Calculations on the reaction NH2* + aniline → NHPh* + NH3 (surface group's replacement) on NH2-terminated α-cristobalite SiO2(101) (4.9 groups per nm²) (1.63 nm² supercell) with r2SCAN+rVV10 (remark: not checked against measurements; the surface is metastable, as it has a lower form) yield an activation energy from the adsorbed state of 1.55 eV, a ΔETS (vs. separated reactants) of 0.79 eV, a reverse activation barrier Ea,r with respect to the adsorbed products of 1.50 eV and an effective barrier with desorption included (largest climb from any state to a later one along the reaction path) of 1.55 eV.